With HISS, we obtain for a Ru atom occupying an Ir lattice site (RuIr) (next to 12 Ir) in Ir7Nb (Fm-3m, #225) (1 in 28) an average DOS within approximately ±0.4 eV of the Fermi level of 0.496 states/eV per atom.
Calculations on a Ge atom occupying an As lattice site (GeAs) in NiAs-type AlAs (P6_3/mmc, #194) (1 in 36) with r²SCAN+SOC yield an average DOS within approximately ±0.4 eV of the Fermi level of 0.209 states/eV per atom.
With HISS+SOC, we obtain for AuRhSr2C (P4/mmm, #123) an average DOS within approximately ±0.4 eV of the Fermi level of 0.274 states/eV per atom.
Calculations on BiSc4Te3 (Pmm2, #25) with AM05 yield an average DOS within approximately ±0.4 eV of the Fermi level of 0.670 states/eV per atom.
Calculations on 4H(b)-TaSe2 with BEEF-vdW yield an average DOS within approximately ±0.4 eV of the Fermi level of 0.564 states/eV per atom.
With r²SCAN, we obtain for a neutral In-on-Ir antisite (InIr) in InIr2Ti2 (P4/mbm, #127) (40-atom cell) an average DOS within approximately ±0.4 eV of the Fermi level of 0.524 states/eV per atom.
With GGA-PBEsol, we obtain for In15MgAu8 (F-43m, #216) (remark: doubtful) an average DOS within approximately ±0.4 eV of the Fermi level of 0.314 states/eV per atom.
Calculations on Hf3V3Ag4 (Amm2) with r²SCAN yield an average DOS within approximately ±0.4 eV of the Fermi level of 0.901 states/eV per atom.
Calculations on a neutral vacant Rh site (VRh) in Zn3RhCa2 (R-3m, #166) (24-atom cell) with DFT-LDA yield an average DOS within approximately ±0.4 eV of the Fermi level of 0.575 states/eV per atom.
With HSE, we obtain for a neutral Ir-on-Zn antisite (IrZn) in ZnIrSrO5 (C2/c, #15) (32-atom cell) an average DOS within approximately ±0.4 eV of the Fermi level of 0.072 states/eV per atom, a near-E_F spin polarization of -97.51 %, a cell spin magnetic moment of 9 μB and a maximum local spin moment of 1.149 μB.
With r²SCAN, we obtain for a Si atom occupying an Ir lattice site (SiIr) in Ir3Mo (P6_3/mmc, #194) (1 in 18) an average DOS within approximately ±0.4 eV of the Fermi level of 0.650 states/eV per atom.
With SOGGA, we obtain for Cr4SrSe8 (R-3m, #166) an average DOS within approximately ±0.4 eV of the Fermi level of 0.524 states/eV per atom, a near-E_F spin polarization of 85.69 % and a maximum local spin moment of 2.724 μB.
Calculations on Si4C3Sn (Cm, #8) with GGA-PBEsol yield an average DOS within approximately ±0.4 eV of the Fermi level of 0.138 states/eV per atom.
With HISS, we obtain for a neutral Sn vacancy (site 3 of 5) in Au2Cu4Sn5Bi (P3m1) (36-atom cell) an average DOS within approximately ±0.4 eV of the Fermi level of 0.303 states/eV per atom.
Calculations on Hf4Zn2In5 (P2/m) with SOGGA11 yield an average DOS within approximately ±0.4 eV of the Fermi level of 0.444 states/eV per atom.
With GGA-PBEsol, we obtain for an O atom occupying a N lattice site (ON) (site 1 of 2) in Mn2N (P-31m, #162) (1 in 9) an average DOS within approximately ±0.4 eV of the Fermi level of 0.920 states/eV per atom, a near-E_F spin polarization of 6.99 %, a cell spin magnetic moment of 33.28 μB and a maximum local spin moment of 1.857 μB.
Calculations on a neutral S-on-Se antisite (site 2 of 3) in TaW3S2Se6 (P-6m2) (48-atom cell) with optPBE-vdW yield an average DOS within approximately ±0.4 eV of the Fermi level of 0.185 states/eV per atom.
With GGA-PBEsol, we obtain for a neutral Ca vacancy in Ca2Pt4ZnSn3 (P-4m2) (30-atom cell) an average DOS within approximately ±0.4 eV of the Fermi level of 0.510 states/eV per atom.
With r²SCAN, we obtain for a neutral La interstitial in La2Cu6P3 (P31m) (33-atom cell) an average DOS within approximately ±0.4 eV of the Fermi level of 0.322 states/eV per atom.
With rMS-RPBEl, we obtain for Al3Ga2O8 (C2/m, #12) an average DOS within approximately ±0.4 eV of the Fermi level of 0.386 states/eV per atom.
With BEEF-vdW, we obtain for Zn substituting for In in Sc4InSe6 (P21/m) (1 in 4) an average DOS within approximately ±0.4 eV of the Fermi level of 0.368 states/eV per atom.
Calculations on TiMn4Te4 (I4/m) with r²SCAN (remark: doubtful) yield an average DOS within approximately ±0.4 eV of the Fermi level of 0.653 states/eV per atom, a near-E_F spin polarization of -11.34 % and a maximum local spin moment of 3.443 μB.
Calculations on Ga6InCd2Zn3Sr3 (C2, #5) with r²SCAN yield an average DOS within approximately ±0.4 eV of the Fermi level of 0.317 states/eV per atom.
With r²SCAN+SOC, we obtain for a neutral vacant Se site (VSe) (site 2 of 4) in Mo3TaSe4Te4 (P1, #1) (24-atom cell) an average DOS within approximately ±0.4 eV of the Fermi level of 0.153 states/eV per atom.